LDA gives a Ta_Ti center in TiSn2S6 (#164) (1 out of 4) (remark: doubtful: it includes the strain energy of another functional's geometry) a substitution energy of 0.66 eV. PET-OMAD-S (machine-learned potential) predicts that a W_Zr center in ZrTi3Si4 (#6) (1 out of 4) has a substitution energy of 1.74 eV.